formula, space group, theory, remark, formation enthalpy [eV atom⁻¹]
La2In3Ge, Pmm2, r2SCAN+SOC, -, -0.67
Co2VSi2, I4/mmm, RPA@r2SCAN, -, -0.22
Ir2TiCa, "P4/mmm, no. 123", DFT-HSE06, doubtful: it includes the strain energy of another functional's geometry, -0.72
AuNaH2, "R-3m, no. 166", DFT (LDA), doubtful: it relaxed to a cell whose proportions differ from the given one's by over 8%, -0.25
CdSrBaBr6, "Imm2, no. 44", DFT-PBEsol, -, -1.78
Ga2MgSe4, "P-42m, no. 111", DFT-PBEsol, -, -0.74
NaTaF6, Fm-3m, PET-MAD-S 1.6 (machine-learned potential), -, -3.48
Ce2PdZnO6, R-3, MACE-MPA-0+D3(BJ) (machine-learned potential), -, -2.35